formula & symmetry & case & theory & remark & net spin moment of the cell [μB] & largest spin moment on one atom [μB] \\
\hline
Ag$_3$Rb$_2$CsAs$_2$ & R-3m, #166 & neutral $\mathrm{V_{As}}$, simulation box of 32 atoms & r²SCAN & doubtful & 0.250 & 0.011 \\